crystal  system  theory  remark  reaction energy (each species adsorbed separately) [eV]
the reaction Mo(C6H6)(CO)3* → Mo(C6H6)(CO)2* + CO* on Mo(110) precovered with 11.4 O per nm²  1.75 nm² cell  optB88-vdW//rev-vdW-DF2  this method puts whole depositions too far uphill; the layer rearranges into a higher form than its reference, and a lower one may exist; the layer has a lower arrangement that the search missed  -0.97
reaction Ru(acac)3* + H* → Ru(acac)2* + Hacac* on Ru(10-11)  Hacac: acetylacetone (enol), acac: acetylacetonate  rev-vdW-DF2  this method puts whole depositions too far uphill; close to its periodic image, so may depend on the cell's size  0.02